Computed values

| formula | system | theory | remark | average length of the stretching bonds [Å] | Cartesian IFC between the bonded atoms in the bond direction [eV/Å²] | participation of the named motion in the band [%] |
|---|---|---|---|---|---|---|
| amorphous SiO2 with 4.1 OH per nm² | band of the C-C stretch of CH3 bonded to C (mixed with the wag of CH2 bonded to C and Si; one mode per cell) at the reacting site after the step O-H* + Si(nPr)(OMe)3 → O-Si(nPr)(OMe)2* + MeOH, 1.5 nm² cell | r²SCAN+rVV10 | one small patch, and a learned potential made the glass; the product may have lower forms | 1.523 | 18.5 | 55 |